Formula & Space group & Case & Method & Remark & Result \\
\hline
MoAl$_4$(100) & I4/m & d$_{slab}$ = 16.4 Å & HISS & - & vacuum work function 4.67 eV \\
La$_3$Ni$_2$N$_3$P$_2$ & I4/mmm & - & SevenNet-0 (machine-learned potential) & without LO-TO splitting & ω$_{max}$(Γ) 802 cm^-1 \\
RhCo3Pt & - & (11-20) film, about 8 Å thick, with Ni for the outermost Rh & r2SCAN & - & vacuum work function 4.66 eV \\
SrGeN2 & P21/c & (001) surface, 5.2 Å film & r2SCAN & - & theoretical band gap E$_g$ 1.66 eV \\
Ir2PtAl3 & P4/mmm & - & PET-OMat-S (machine-learned potential) & - & V/N 14.1 Å^3/atom \\
Cr$_3$NbTi$_2$N$_6$ & P3m1 & neutral native N interstitial, 48-atom host supercell, chemical potentials taken from the elemental phases & PBEsol & - & E$_{form}$ 4.76 eV \\
Ra$_2$GeO$_4$(001) & I4/mmm & d$_{slab}$ = 13.3 Å & HSE06 & - & theoretical smallest valence-to-conduction band gap at the same k-point 3.033 eV \\
AgCu$_4$In & F-43m & - & r2SCAN & - & a-axis length 6.968 angstrom \\
Mg$_2$Zn$_4$Se$_4$STe & Cm & - & r2SCAN & - & ρ 4.482 g/cm³; mean NN distance 2.466 angstrom; a-axis length 21.30 angstrom; b-axis length 4.092 angstrom; c-axis lattice parameter 7.082 angstrom; cell angle beta (conventional cell) 109.4 ° \\
Zr$_3$RuFe$_2$(101) & P4/mmm & d$_{slab}$ = 12.0 Å & r2SCAN & doubtful & vacuum work function 3.54 eV \\
K$_5$AuCl$_4$ & C2/m & - & HSE12s+SOC & - & electron effective mass m* 0.85 m_0 \\
fluorite neptunia(110) & - & d$_{slab}$ = 7.5 Å & HISS & - & largest atomic spin magnetic moment 2.616 Bohr magnetons \\
ordered W$_{0.5}$Mo$_{0.5}$S$_2$ & - & 2D form & r²SCAN-L & - & ionisation energy 5.85 eV \\
orthorhombic CuGeO3 & Pmma & Li substituting for Ge, 1 in 6 & N12 & not the ground state; doubtful: it includes the strain energy of another functional's geometry & ΔE$_{sub}$ 3.30 eV \\
Sr$_2$PtNiO$_6$ & R-3 & neutral missing O atom, 40-atom host supercell, chemical potentials taken from the elemental phases & optPBE-vdW & doubtful: it includes the strain energy of another functional's geometry & E$_{form}$ 1.29 eV \\
LaCu$_5$ & F-43m & neutral missing Cu atom (6-fold site), 24-site supercell, μ_La at the La-rich limit & PBEsol & - & E$_{form}$ 0.65 eV \\